molecularly adsorbed 1,3-cyclopentadiene on Pt(111) | RPBE//rev-vdW-DF2 (remark: the same calculation in rev-vdW-DF2 missed its lab check) | adsorption energy (negative values indicate binding) -0.87 eV | formation energy (reference species: CH4(g), H2(g)) 5.63 eV
SiMe2(NMe2)2 adsorbed on diamond(100)-(2×1), with one H on each dimer atom, intact molecule, surface coverage 0.99 nm^-2 | HSE06-D3//r2SCAN+rVV10 (remark: not checked against measurements) | E_ads (negative for stable adsorption) -0.51 eV
MoO2I2 adsorbed on O-precovered Mo(110) with 10.7 O atoms per nm², periodic surface cell of 1.12 square nanometres | rev-vdW-DF2 (remark: this method missed its lab check on clean surfaces; the layer rearranges into a higher form than its reference, and a lower one may exist; it may split as it lands; the layer has a lower arrangement that the search missed) | adsorption energy (negative values indicate binding) -3.39 eV | ΔΔE_ads vs. clean surface (positive = weaker binding) 2.89 eV
EtOH adsorbed on Si0.5Ge0.5(100)-(2×1), with one Cl on each dimer atom, intact molecule, surface coverage 0.82 nm^-2 | RPBE-D3//r2SCAN+rVV10 (remark: not checked against measurements; one random arrangement of the alloy) | E_ads (negative for stable adsorption) -0.24 eV
SiH4/monoclinic HfO2(001) adsorption system, bare surface, intact molecule, surface coverage 0.95 nm^-2 | rev-vdW-DF2//r2SCAN+rVV10 (remark: not checked against measurements; the surface is metastable, as it has a lower form; at best metastable, as a reacted form is lower in r2SCAN+rVV10; a bond of the surface opens) | E_ads (negative for stable adsorption) -1.21 eV
surface-bound SiCl2F2 on silicon-terminated CoSi2(111) | RPBE//rev-vdW-DF2 (remark: the same calculation in rev-vdW-DF2 missed its lab check) | adsorption energy (negative values indicate binding) 0.17 eV | formation energy w.r.t. HF(g) + SiH4(g) + HCl(g) + H2(g) -3.52 eV
MeCHO adsorbed on TiN(111), with a full layer of NH in the places of the next N, intact molecule, surface coverage 1.08 nm^-2 | r2SCAN+rVV10 (remark: not checked against measurements; an idealized termination) | E_ads (negative for stable adsorption) -0.34 eV
hexafluoroacetylacetone (enol) adsorbed on fluorinated wurtzite ZnO(10-10), with 11.9 F per nm², intact molecule, surface coverage 0.75 nm^-2 | RPBE-D3//r2SCAN+rVV10 (remark: not checked against measurements; the surface is metastable, as it has a lower form; at best metastable, as a reacted form is lower in r2SCAN+rVV10; a bond of the surface opens) | E_ads (negative for stable adsorption) -0.59 eV
HBr/β-Si3N4(0001) adsorption system with site densities of 6.0 per nm² for NH2 and 6.0 per nm² for NH, intact molecule, surface coverage 0.67 nm^-2 | r2SCAN+rVV10 (remark: not checked against measurements; at best metastable, as a reacted form is lower in r2SCAN+rVV10) | E_ads (negative for stable adsorption) -0.19 eV
aniline on the clean Ir(111) surface, intact molecule, surface coverage 0.98 nm^-2 | rev-vdW-DF2 (remark: the same calculation in r2SCAN+rVV10 missed its lab check) | E_ads (negative for stable adsorption) -2.49 eV
TaCl5 adsorbed on single-layer MoS2 without a substrate, intact molecule, surface coverage 0.72 nm^-2 | rev-vdW-DF2//r2SCAN+rVV10 (remark: not checked against measurements) | E_ads (negative for stable adsorption) -0.43 eV
atomic F adsorbed on α-quartz SiO2(10-10) with 7.6 vicinal silanols per nm², at an adsorbate coverage of 0.76 per square nanometre | RPBE-D3//r2SCAN+rVV10 (remark: the same calculation in r2SCAN+rVV10 missed its lab check) | E_ads (negative for stable adsorption) -0.90 eV | energy of adsorption from half an isolated F2 molecule 0.08 eV